Simulation summary

According to HSE06-D3(BJ)//r²SCAN+rVV10 with a CCSD(T) cluster correction, the etch step (*O)3Sn(OH) + HF(g) + H2O(g) → (*O)3SnF + H2O(g) + H2O(g) (HF replacing OH, with H2O as the proton's relay; Sn in place of the reacting Si atom) on α-cristobalite SiO2(101) surface with 4.9 single silanols/nm² (1.63 nm² surface cell) (remark: not checked against measurements) has a reaction energy (from the separated reactants to the separated products) of -0.08 eV, a reaction energy (from the separated reactants to the adsorbed products, before desorption) of -1.36 eV and a desorption energy of both gaseous products of 1.28 eV.